Task: estimate the PBEsol result for the (010) surface of FePt3Cu2 (Cmmm) (11.7 Å film).
Answer: magnetic moment 0.67 μB per atom

Q: What does HSE06 give for the neutral V(Ag) defect (site 3 of 3) in intermetallic Sc₆Ag₅Bi (Immm) (24-atom cell)?
A: The density of states within about 0.4 eV of the Fermi level is 0.603 states/eV per atom.

Task: estimate the SOGGA11 result for the Au(Cd) defect (site 2 of 2) in MgCd₂Zn₃Se₆ (magnesium cadmium zinc selenide) (Cm) (1 in 6) (remark: doubtful: it includes the strain energy of another functional's geometry).
Answer: substitution energy 2.39 eV

Task: estimate the optB88-vdW result for the (1 0 0) surface plane of SrO₂ (strontium oxide) (Immm) (10.5 Å film).
Answer: electron affinity 1.59 eV

Task: estimate the r2SCAN result for beta-Cr₂N (P-31m).
Answer: density of states within about 0.4 eV of the Fermi level 1.022 states/eV per atom

Task: estimate the MACE-MPA-0 (machine-learned potential) result for intermetallic VNiGa (P-6m2).
Answer: volume 12.7 Å³ per atom

Task: estimate the PBEsol result for an intermetallic AgCu₈(10-11) slab (R-3) (7.6 Å film).
Answer: work function 4.48 eV

Task: estimate the r2SCAN result for the (001) surface of Rh2Si (Pnma) (11.1 Å film).
Answer: surface energy 2.30 J/m²

Q: What does PBEsol give for the neutral Asᵢ defect in ordered AlP₀.₂₅As₀.₇₅ (Pm) (32-atom cell) (remark: doubtful)?
A: The net spin moment of the cell is 0.397 μB and the largest spin moment on one atom is 0.049 μB.

Task: estimate the HSE06 result for intermetallic Ti₃Ir₂RhIn₃ (P-62m).
Answer: calculated band gap 0.00 eV

Q: What does r2SCAN+D3(BJ) give for the (11-20) surface plane of Ta₃VN₄ (tantalum vanadium nitride) (P-6m2) (4.3 Å film) (remark: doubtful: it includes the strain energy of another functional's geometry)?
A: The surface energy is 3.80 J/m².

Task: estimate the PBEsol result for the (10-11) surface of alpha-Ti (P63/mmc) (11.0 Å film).
Answer: density of states within about 0.2 eV of the Fermi level 1.669 states/eV per atom

Q: What does PBEsol give for Co₆BPb₂ (Fm-3m)?
A: The formation energy is 0.18 eV per atom.

Task: estimate the vdW-DF3-opt2 result for the (11-20) surface of NaYSSe (R3m) (6.0 Å film).
Answer: ionization energy 4.76 eV

Task: estimate the r2SCAN result for the (10-10) surface of Y3NiIn3Sn2 (P-62m) (6.5 Å film).
Answer: mean distance to the nearest neighbour 2.858 Å, distance between the film's outermost nuclei 4.726 Å and shortest distance between two atoms 2.764 Å

Task: estimate the PBEsol result for the Sn(Ge) defect in Ca₃PdGa₃Ge₂ (calcium palladium gallium germanide) (P31m) (1 in 6).
Answer: substitution energy 0.33 eV